1. Ba4Se3S5 in P1: WC alloy formation enthalpy from the C2/c parent compounds BaSe2 and BaS2 19.98 meV atom⁻¹